Computed values

* Cu2In (C2/c), -1.2% biaxial strain in the (010) plane: r2SCAN lowest q = 0 optical phonon frequency ν_opt (minus sign if imaginary) 47.62 1/cm
* V2SiMoC4 (P3m1), -1% biaxial strain in the (0001) plane: HSE06 computed E_gap 0.00 eV
* YRuRhAs2 (I-4m2): HSE06 C33 247.0 GPa, C44 61.82 GPa, VRH Poisson's ratio 0.292, v_L (polycrystal) 5.515 km/s, polycrystalline transverse sound velocity 2.989 km/s, Debye temperature Θ_D from the average sound velocity 385.9 K
* anticotunnite lithium sulfide, -1.5% isotropic strain within the (100) plane: r2SCAN E_strained − E_unstrained 2.155 meV/atom, mean in-plane stress σ_∥ (positive = tensile) -1.661 GPa
* Ga7P5As2 (R3m): PBEsol heat of formation -0.38 eV atom⁻¹
* CaGeTe2 (R-3m, #166): LDA conduction-band effective mass 0.20 m₀
* Au2SnSTe2 (P3m1, #156): PET-MAD-S 1.6 (machine-learned potential) (remark: without LO-TO splitting) highest-frequency Γ mode without LO–TO splitting 178 1/cm
* Sc5Y3N8 (P4mm, #99): r2SCAN heat of formation -2.04 eV atom⁻¹
* HfZrMoRh (F-43m): r2SCAN electronic DOS in a window of about ±0.2 eV centered on the Fermi energy 0.775 states/eV per atom, average Fermi velocity 4.162 10⁵ m/s, isotropically averaged Drude plasma energy 5.332 eV, bulk resistivity × MFP, directional mean 10.53 10⁻¹⁶ Ω m²
* Mg4Zn3HgAs4 (P1, #1): HSE06 volume per atom 21.4 Å3/atom
* SrSnN (P4/nmm, #129): TM computed E_gap 0.00 eV
* Al4NiZn3 (P4/mmm, #123): PBEsol electronic DOS in a window of about ±0.2 eV centered on the Fermi energy 0.378 states/eV per atom